Computed values

Calculations on one impact of a neutral 25 eV Ar atom on Si(100)-2×1 fully covered by Br-Si-Si-Br dimers (incident along the normal, aimed at a point 0.1 Å from the highest Si atom, on a line that passes 0.77 Å from Br 2.1 Å above the top and 0.10 Å from Si at the top, slab at 0 K, depths below the host's highest atom, negative above it) with r2SCAN molecular dynamics (remark: one trajectory, not a mean) yield a slab KE at t = 150.3 fs of 8.54 eV and a slab KE at t = 570.3 fs of 4.38 eV. Calculations on one impact of a neutral 15 eV He atom on bare W(100) (incident along the normal, on a line that passes 1.87 Å from W at the top and 0.60 Å from W 1.5 Å below the top, slab at 0 K, depths below the host's highest atom, negative above it) with r2SCAN molecular dynamics (remark: one trajectory, not a mean) yield a slab KE at t = 89.5 fs of 0.33 eV. With r2SCAN molecular dynamics, we obtain for one impact of a neutral 6.8 eV Xe atom on clean (111) surface of platinum (polar angle of incidence 30°, impact parameters of 1.91 Å and 0.58 Å with respect to two first-layer Pt atoms, surface temperature 0 K, depth counted downward from the top host atom) (remark: one trajectory, not a mean) a slab KE at t = 161.7 fs of 1.98 eV, a slab KE at t = 197.7 fs of 1.99 eV, a slab KE at t = 233.7 fs of 1.35 eV, a slab KE at t = 269.7 fs of 1.42 eV, a slab KE at t = 305.7 fs of 1.75 eV and a slab KE at t = 347.7 fs of 2.27 eV. With r2SCAN molecular dynamics, we obtain for one impact of a neutral 30 eV Ar atom on (0001) facet of a graphite crystal (incident along the normal, aimed at a point 0.1 Å from the highest C atom, on a line that passes 0.10 Å from C at the top and 1.36 Å from C at the top, slab at 0 K, depths below the host's highest atom, negative above it) (remark: one trajectory, not a mean) a slab KE at t = 1.1 fs of 0.00 eV, a slab KE at t = 6.5 fs of 0.00 eV, a slab KE at t = 12 fs of 0.05 eV, a slab KE at t = 17.9 fs of 1.29 eV, a slab KE at t = 22.5 fs of 5.13 eV and a slab KE at t = 29.4 fs of 11.56 eV. With r2SCAN molecular dynamics, we obtain for one impact of a neutral 75 eV Ar atom on bare m-HfO₂(1̄11) surface (incident along the normal, aimed at a point 0.1 Å from the highest Hf atom, on a line that passes 1.69 Å from O at the top and 0.10 Å from Hf 0.9 Å below the top, slab at 0 K, depths below the host's highest atom, negative above it) (remark: the pseudopotentials make the closest collision's repulsion too high; one trajectory, not a mean) a slab KE at t = 458.8 fs of 10.21 eV. With r2SCAN molecular dynamics, we obtain for one impact of a neutral 5 eV Cl atom on single layer of MoS₂ (incidence: normal, impact parameters: 1.44 Å and 1.89 Å (two first-layer S atoms), slab temperature: 0 K, depth origin: topmost host atom, positive downward) (remark: one trajectory, not a mean) a slab KE at t = 1.3 fs of 0.00 eV, a slab KE at t = 13 fs of 0.00 eV, a slab KE at t = 24.5 fs of 0.01 eV, a slab KE at t = 36.6 fs of 0.05 eV, a slab KE at t = 51 fs of 0.81 eV and a slab KE at t = 65.5 fs of 1.17 eV.